DFT results

crystal & symmetry & case & functional & magnetic moment [μB/atom] \\
\hline
Nb₆Co₇ μ phase & - & external pressure of 5 GPa & DFT-PBEsol & 0.1 \\
tetragonal NpRh₂Ge₂ & I4/mmm, no. 139 & - & r2SCAN+SOC & 0.8 \\
trigonal Cs₂LiCrH₆ & P3̄m1, no. 164 & FM & SOGGA & 0.3 \\
tetragonal MgSc₂Co & P4/mmm, no. 123 & - & DFT (LDA) & 0.0 \\
trigonal VSeTe & P3m1, no. 156 & - & r2SCAN+rVV10 & 0.4 \\
orthorhombic Pd₂Fe₃Co₂ & Imm2, no. 44 & - & HLE17 & 1.8 \\
hexagonal Y₁₀FeCd₃ & P6₃/mmc, no. 194 & - & DFT-PBE & 0.0 \\
tetragonal Rb₂MnCl₄ & I4/mmm, no. 139 & - & DFT-PBEsol & 0.7 \\
cubic ZnCuAl₄O₈ & F4̄3m, no. 216 & external pressure of 8 GPa & AM05 & 0.1 \\
tetragonal ReCoIn & I4mm, no. 107 & - & DFT-PBEsol & 0.1 \\
trigonal HfZrMoSe₆ & P312, no. 149 & - & OFR2 & 0.2 \\
orthorhombic Ru₂Pt₄CoCu & C222, no. 21 & - & DFT-HSE06 & 1.0 \\